{"compound": "Hf3LiAs4", "space_group": "Pm-3m", "method": "r²SCAN", "bulk modulus [GPa]": 114}
{"compound": "AlMg2AgS4", "space_group": "Pmn2_1", "method": "r2SCAN+rVV10", "density [g/cm³]": 2.97, "energy above competing phases [meV/atom]": 22, "cohesive energy [eV/atom]": 4.13}